DFT results

When the reaction Mg(PEt3)2* + 2 Cl* → Mg vacancy + MgCl2(PEt3)2(g) at a top Mg atom (originally bonded to 5 Cl) on MgCl$_2$(10$\bar{1}$4) surface (periodic surface cell, 1.56 nm² in area) is calculated with RPBE//r²SCAN+rVV10 (remark: not checked against measurements; a state may be metastable), the etch product desorption energy is -0.25 eV.

When Co substituting for Si at the coincidence interface of B20 CoSi(001) with two sheets of graphene (area per antisite: 0.77 nm², matched surface cells: 4:15, rotation: 15°, graphene strain: 0.8% and -3%) is calculated with rev-vdW-DF2 (remark: not checked against measurements; an idealized interface, with no sites tried inside the graphene; the interface was relaxed in a higher electronic state), the E$_{seg}$ at the most stable segregation site, relative to a substitutional site in bulk CoSi (negative if bound) is -0.16 eV.